Ag2CaSr2 (P4/mbm), La substitutional on Sr, 1 of 12 replaced; vdW-DF-cx; density of states within about 0.4 eV of the Fermi energy 0.683 states/eV per atom
Sr3GeO (Pnma), Sb substituting for Ge, 25% Sb; HSE06; theoretical maximum gap around the Fermi energy 0.463 eV; theoretical HOMO-LUMO gap 0.000 eV
barium zinc pyrophosphate (P-1); HSE06; length of lattice vector a 5.328 angstrom; cell parameter along the b axis 7.506 angstrom; lattice constant c 7.604 angstrom
Sn2Ru (I4/mcm); HISS; density of states within about 0.4 eV of the Fermi energy 0.407 states/eV per atom
Pt4Au (I4/m), (110) surface, 13.3 Å film; HSE06; density of states within about 0.2 eV of the Fermi energy 0.729 states/eV per atom
Ga2Co2Sr (I4/mmm), (100) face, thickness t = 8.3 Å; HSE06 (remark: doubtful: the run may have ended in a false, metastable or unconverged electronic or spin state); density of states within about 0.2 eV of the Fermi energy 0.207 states/eV per atom; spin polarization near the Fermi level 71.52 %
TlScK2I6 (R3), Br substitutional on I (site 2 of 2), 1 of 24 replaced; PET-OMat-S (machine-learned potential); ΔE_sub -0.6 eV
rock-salt neptunium monoselenide, (110) face, thickness t = 6.0 Å; PBEsol; theoretical band gap 0.0 eV